Simulation summary

Q: What does r2SCAN + one-dimensional multiphonon theory with HSE06 coupling give for Mg on Hf's site next to a vacancy of O in HfZrO4 (Pc) (on the O site with 2 Hf + 1 Zr neighbours at a mean 2.11 Å, net spin 1 μB at charge -1 and 0 μB at charge -2, in a metastable form at charge -2) (remark: such values missed their lab check badly, and real capture can be far faster)?
A: The direct multiphonon capture cross-section at 300 K (electron capture at charge -1) is 9.6e-17 cm².

Task: estimate the PBEsol on HSE06 geometries result for S on O's site next to interstitial H in monoclinic HfO2 (P21/c) (charge 0, spin 1/2, on the O site with 3 Hf at a mean 2.08 Å, about C1 symmetry, nucleus: O with 3 Hf at 2.05 to 2.11 Å and 1 H at 2.31 Å, 2.31 Å from the atom with the most spin) (remark: this charge is never the stable one).
Answer: isotropic ¹⁷O hyperfine coupling a -3.53 MHz, axial ¹⁷O hyperfine coupling b (A∥ = a + 2b) -2.85 MHz, quadrupole coupling eQVzz/h of ¹⁷O -0.73 MHz and net spin on the atom (in its Voronoi cell) 0.020 electrons